- Al2PNbO8 (space group #65): M06-SX calculated energy band gap 3.21 eV
- Ta5Mo (space group #65): HSE06 calculated energy band gap 0.00 eV
- IrAlO4 (space group Cmmm): rSCAN density of states within about 0.2 eV of the Fermi energy 0.401 states/eV per atom
- MgS2 (space group #166): HSE03 cell volume per atom 20.4 Å^3/atom
- NbWVC3 (space group #38): PBEsol cell volume per atom 10.2 Å^3/atom
- In3AlSb2As2 (space group C2): DD-r²SCANH+SOC calculated energy band gap 0.69 eV
- Ti3VC2Ge2 (space group #156): r2SCAN (remark: doubtful) λe-ph 0.553
- NiCuTe (space group #216), -3% (001) biaxial strain, out-of-plane dimension fixed: PET-OMat-S (machine-learned potential) lowest ω_opt(Γ) (< 0 if imaginary) 131.8 cm^-1